amorphous Ga2O3, Ga atom (with a share of the trapped electrons; neighbours O at 1.89, 1.90 and 1.91 Å; nearest metal Ga at 2.43 Å; 1.56 Å from the defect) at an O vacancy (charge 0; the missing O was bonded to 3 Ga; nearest metals Ga at 1.4 Å, Ga at 1.6 Å, Ga at 2.3 Å, Ga at 3.1 Å and Ga at 3.6 Å)
functional: r²SCAN ΔSCF
remark: not checked against measurements; a learned potential made the glass
Ga 2p core-level shift (CLS) from the mean Ga binding energy in the pristine film: -0.36 eV

short-circuited VN(111)/Pca2_1-Hf0.5Zr0.5O2(001)/VN(111) heterostructure with each electrode terminated by its V plane, 8 cation planes thick, ordered alloy, rock-salt VN strained to fit the film, abrupt single-domain model, polarization counted from cubic fluorite, polarized from bottom to top, with one O moved from the film's outermost layer into the electrode at the bottom interface, one per 79 Å², neutral cell
functional: spin-polarized r²SCAN+rVV10 on geometries relaxed without spin
remark: the same calculation in r2SCAN+rVV10 missed its lab check; an electrode reconstructed; the defect may be spread over several sites
energy to transfer that O atom into the electrode: 0.80 eV

gaseous Sc(NH2)2Cl
functional: ωB97X-D3(BJ)
permanent dipole moment: 3.25 D

polar Pca2₁ Hf0.5Zr0.5O2 with cation-site La and anion-site H fractions of 3.12% and 1.56% respectively, zero external stress, one Zr16Hf15LaO63H SQS supercell, one domain, index 1 for the long axis and 3 for the polar axis, pointing along P relative to fluorite
functional: DFT-PBEsol
remark: not checked against measurements
elastic stiffness C44: 85 GPa
elastic stiffness C55: 84 GPa
elastic stiffness C66: 120 GPa

substitutional N on the Si sublattice with added H, close to the interface of SiO2 on Si(001) (model 2), 0.8 Å into the a-SiO2 from interface 1
functional: hybrid DFT (HSE06)
remark: one site in one model; includes a wider rearrangement of the stack; its rebonding leaves an atom further out short of a bond; its depth differs with its charge; not checked against measurements
binding energy E_b (> 0 if bound) with respect to the H interstitial 7.0 Å deep in Si, for E_F at the Si VBM: 1.90 eV
binding energy with respect to the hydrogen interstitial 7.0 Å deep in the silicon (positive when bound) for a Fermi level in the middle of the silicon band gap: 3.03 eV

polar Pca2₁ phase of HfO2 with 6.25 cat.% La and compensating vacancies on 1.56% of O sites, epitaxial constraint: polar phase (111), biaxial strain -3%, orientation of lowest energy for this phase, 1 SQS, Hf30La2O63
functional: DFT (r2SCAN)
remark: not checked against measurements
ΔE relative to the polar Pca2_1 film: -1.5 meV per formula unit

O out-diffusion at the Co/Si-terminated CoSi(100) surface, 8 O adatoms per cell (10.3 nm⁻²), the most weakly bound one resurfacing from its preferred site at most 2.15 Å deep to its preferred surface site while the rest remain adsorbed
functional: RPBE + harmonic transition-state theory on rescaled rev-vdW-DF2 geometries and vibrations
remark: not checked against measurements; the highest saddle may be that of a move along the surface; the saddle leads to a state with another adatom moved
lg(k/s⁻¹) at 200 °C: 10.6
lg(k/s⁻¹) at 300 °C: 11.1
lg(k/s⁻¹) at 400 °C: 11.4

c-C(CHCH)CHCHCHCH on RuAl(110) with mixed Al/Ru termination
functional: rev-vdW-DF2
net charge of the adsorbed species by Bader analysis: -1.12 e
adsorbate-induced work function change, one adsorbate per 1.01 nm²: -0.66 eV
ω_max of the adsorbate (harmonic): 3096 cm^-1

zinc-blende aluminium arsenide, O substituting for As, charge -1, Cs symmetry, local vibrational mode: the 2nd highest of 8
functional: HSE06 at r²SCAN's lattice
harmonic wavenumber for a supercell of 64 lattice sites with single-k-point sampling: 457 cm^-1

the reaction O3* → O2* + O* on Rh(211) precovered with 7.5 O per nm², 1.07 nm² cell
functional: RPBE//rev-vdW-DF2
remark: the layer rearranges into a higher form than its reference, and a lower one may exist; any barrier to entering the layer is left out; no saddle, as the path falls straight to the products
peak energy of the proposed reaction pathway with respect to the gaseous reactant: -0.87 eV

splitting of surface-bound CH3CH(CH3)OH into surface-bound CH3CH(CH3)O and one H adatom on Ru(0001) with C6H5C2H5 preadsorbed at an areal density of 1.3 nm⁻², 1.59 nm² cell, PhEt: ethylbenzene
functional: r²SCAN+rVV10//rev-vdW-DF2
remark: the same calculation in rev-vdW-DF2 missed its lab check on clean surfaces' barriers; any barrier to entering the layer is left out
E_a,app (from the gas-phase reactant): -0.35 eV

As_Al near the Al2O3/cation-terminated In0.5Ga0.5As(001) interface, 5.8 Å into the amorphous Al2O3 from interface 1, the upper cation-terminated (001) face of In0.5Ga0.5As against Al2O3, at a site bonded to 5 O
functional: HISS
remark: one site in one model; one charge is only metastable; includes a wider rearrangement of the stack; not converged with the cell's size; the same calculation in HSE06 missed its lab check
trap energy E_T − E_V for the +2/0 transition, with respect to the In0.5Ga0.5As valence band: -0.07 eV
trap energy E_T − E_V for the +1/0 transition, with respect to the In0.5Ga0.5As valence band: -1.32 eV

Li_i near the SiO2/Si3N4 interface, 3.2 Å into the amorphous SiO2 from interface 2, bonded to 3 O at charge +1
functional: DFT (r2SCAN)
remark: one site in one model; shallow levels aren't counted
charge state stable throughout the band gap of amorphous Si3N4: 1 e

α-In2Se3-type monolayer of GaInSe3 (Se-Ga-Se-In-Se from the bottom), coherent P reversal, clamped lattice, initial state: fourfold metal bottom, sixfold top, s = path length in all-atom coordinates, polar form = fourfold metal below
functional: r²SCAN+rVV10
remark: not checked against measurements
E − E_start at s = 2.35 Å: 305.3 meV per 5-atom cell
E − E_start at s = 2.73 Å: 386.0 meV per 5-atom cell
E − E_start at s = 3.01 Å: 438.6 meV per 5-atom cell
E − E_start at s = 3.46 Å: 469.8 meV per 5-atom cell
E − E_start at s = 3.75 Å: 470.5 meV per 5-atom cell
E − E_start at s = 4.13 Å: 464.0 meV per 5-atom cell

glassy In2O3, H atom (neighbours In at 1.96 Å (which has 5 O), In at 2.00 Å (5 O); nearest O at 2.66 and 2.67 Å) at an O vacancy holding two H (charge +2; as one H on metal and a hydroxyl; the missing O was bonded to 4 In; nearest metals In at 2.1 Å, In at 2.1 Å, In at 2.4 Å, In at 2.6 Å and In at 3.5 Å)
functional: DFT (r2SCAN)
remark: such values missed their lab check, which had only other elements; a learned potential made the glass
NQCC C_Q for ²H: 0.030 MHz
quadrupolar asymmetry parameter η_Q: 0.87

wurtzite AlN in P63mc, Na on Al's site, net spin 1 μB at charge -1 and 0 μB at charge -2
functional: DD-r²SCAN
remark: such values missed their lab check
vertical optical emission energy, conduction band to defect, charge -1 before capture: 3.39 eV
vertical absorption energy for exciting an electron from the defect at charge -2 to the conduction band: 5.05 eV
E_em^vert (h⁺ capture, initial q = -2): 1.60 eV
E_abs for hole photoemission to the valence band from q = -1 (vertical): 3.26 eV